First-principles data

| compound | system | method | remark | isotropic ¹H hyperfine coupling [MHz] | principal ¹H hyperfine value (smallest in size) [MHz] | principal ¹H hyperfine value (middle in size) [MHz] | principal ¹H hyperfine value (largest in size) [MHz] |
|---|---|---|---|---|---|---|---|
| amorphous Ga-Zn oxide (Ga:Zn = 2:1) | H atom (neighbours Ga at 1.86 Å (which has 4 O); nearest O at 2.43 and 2.44 Å; H at 0.922 Å) at an O vacancy holding two H (charge +1; as H2; the missing O was bonded to 2 Ga and 2 Zn; nearest metals Ga at 2.2 Å, Ga at 2.3 Å, Zn at 2.3 Å, Zn at 2.4 Å and Zn at 3.4 Å) | HSE06 on r2SCAN geometries | not checked against measurements; a learned potential made the glass; this form is never the stable one in HSE06 | 245 | 229 | 230 | 276 |
| amorphous gallium zinc oxide with an atomic Ga:Zn ratio of 1:1 | H atom (neighbours Zn at 1.69 Å (which has 3 O), Ga at 1.70 Å (3 O); nearest O at 2.59 and 2.82 Å) at an O vacancy holding one H (charge 0; as H on metal; the missing O was bonded to 2 Ga and 2 Zn; nearest metals Zn at 1.8 Å, Ga at 2.1 Å, Zn at 2.6 Å, Ga at 2.8 Å and Zn at 3.1 Å) | HSE06 on r2SCAN geometries | not checked against measurements; a learned potential made the glass; it may ionize in a larger cell; this form is never the stable one in HSE06 | 7.8 | 7.1 | 7.3 | 9.1 |